Simulation summary

When tetragonal W2CuAl5 (space group P4/mmm) is calculated with HSE06, the density of states within about 0.2 eV of the Fermi energy is 0.070 states/eV per atom.

We ran HSE06 on trigonal Ti3VC2Ga2 (space group P3m1) and found that its density of states within about 0.2 eV of the Fermi energy is 0.298 states/eV per atom.

When tetragonal Mg2ZrCu (space group I4/mmm) is calculated with PBEsol, the density of states within about 0.2 eV of the Fermi energy is 0.483 states/eV per atom, the Hill shear modulus is 42.05 GPa, the modulus of elasticity (Hill average) is 105.6 GPa, the single-crystal elastic constant C11 is 118.1 GPa, the single-crystal elastic constant C12 is 50.25 GPa and the single-crystal elastic constant C13 is 54.01 GPa.

When IrNi4Zn5 (space group P4/mmm) is calculated with PBEsol, the density of states within about 0.2 eV of the Fermi energy is 0.413 states/eV per atom.